| crystal | space group | case | theory | result |
|---|---|---|---|---|
| MgZnAl4O8 | F-43m | - | PBEsol | polycrystalline shear wave velocity 4.970 km/s; elastic Debye temperature θD 778.5 K |
| In2GaAlN4 | Pm | neutral interstitial Al, relative to the pure elements, supercell of 32 atoms | MACE-MPA-0 (machine-learned potential) | E_f 3.03 eV |